Simulation summary

DFT-PBE run on WGeSi [Cmmm] finished: density of states within about 0.4 eV of the Fermi energy = 0.215 states/eV per atom